Computed values

Compound & Space group & Functional & Remark & Enthalpy of formation [eV atom⁻¹] \\
\hline
HfNb2TiO8 & Pm & r2SCAN & - & -3.19 \\
CuBa$_2$TeO$_6$ & #139 & MACE-MPA-0 (machine-learned potential) & doubtful: it relaxed to a cell whose proportions differ from the given one's by over 8% & -1.91 \\
BaPI & #9 & SevenNet-l3i5 (machine-learned potential) & - & -0.79 \\
Ni$_3$SO$_6$ & #146 & LAK & doubtful: it includes the strain energy of another functional's geometry & -1.19 \\
V$_2$ZrTaSi$_4$ & #25 & PET-OMat-S (machine-learned potential) & - & -0.33 \\
MoZrHfN$_3$ & #156 & MACE-MPA-0 (machine-learned potential) & - & -1.21 \\
PbB$_2$GeO$_6$ & #148 & LDA & doubtful: it includes the strain energy of another functional's geometry & -2.26 \\
GeMoAs2F4 & Amm2 & PBE+D3(BJ) & - & -1.11 \\